According to r2SCAN shifted to the HSE06 gap, Rb3GdV2O8 (P-3m1) has an ordinary refractive index at 589 nm of 1.85 and a refractive index for 589 nm light polarised parallel to the c-axis of 1.90.
At the r2SCAN shifted to the HSE06 gap level, tetragonal CaFeAsF shows an ordinary refractive index at 589 nm of 4.44 and a refractive index for 589 nm light polarised parallel to the c-axis of 2.95.
According to r2SCAN shifted to the HSE06 gap, NaMg2V3O10 (P-1) has an index of refraction at 589 nm for light polarized 35° from the c-axis of 1.94, a principal refractive index at 589 nm (25° from a) of 2.03 and a refractive index at 589 nm in a direction 23° from the b axis of 2.07.
At the r2SCAN shifted to the HSE06 gap level, TlNpO4 (C2/c) shows an index of refraction at 589 nm for light polarized 37° from the c-axis of 2.19, a refractive index n along [010] at λ = 589 nm of 2.35 and a principal refractive index at 589 nm (20° from a) of 2.42.
According to r2SCAN+rVV10 shifted to the HSE06 gap, ordered K1.5Na0.5MgCl4 (#164) has an ordinary refractive index at 589 nm of 1.57 and a refractive index for 589 nm light polarised parallel to the c-axis of 1.59.
According to r2SCAN+rVV10 shifted to the HSE06 gap, BaGa2PaBr8 (P2/m) has an index of refraction at 589 nm for light polarized 20° from the c-axis of 1.85, a refractive index n along [010] at λ = 589 nm of 1.89 and a principal refractive index at 589 nm (23° from a) of 1.90.
At the r2SCAN shifted to the HSE06 gap level, B12 H12 Y1 (#15) shows an index of refraction at 589 nm for light polarized 14° from the c-axis of 2.03, a principal refractive index at 589 nm (13° from a) of 2.03 and a refractive index n along [010] at λ = 589 nm of 2.10.
At the r2SCAN+rVV10 shifted to the HSE06 gap level, Au1 In1 Se2 (#84) shows an ordinary refractive index at 589 nm of 2.63 and a refractive index for 589 nm light polarised parallel to the c-axis of 2.66.